DFT results

Task: estimate the HSE06 on r²SCAN geometries result for B-site Si in the core of the 30° B-core Shockley partial in cubic boron arsenide (No. 216) (Burgers vector 1/6⟨112⟩, line along ⟨110⟩, glide plane (111), core structure: glide set, with its core atoms paired along the line, one defect per 13.5 Å of line) (remark: the same calculation in r2SCAN missed its lab check in Si; includes the potential of a charged line, which depends on the cell).
Answer: binding energy to the dislocation (positive if they attract, Fermi level 0.12 eV above the valence band) 1.01 eV and binding energy to the dislocation (positive if they attract, Fermi level 1.16 eV above the valence band) 1.01 eV

Q: What does HSE06 give for B on Ga's site next to Mn on Ga's site in wurtzite GaN (P63mc) (charge +2, spin 1, about Cs symmetry, nucleus: N with 1 Mn at 1.69 Å and 2 Ga at 2.00 Å, 1.69 Å from the atom with the most spin)?
A: The net p spin on the atom (in its PAW sphere) is -0.078 electrons.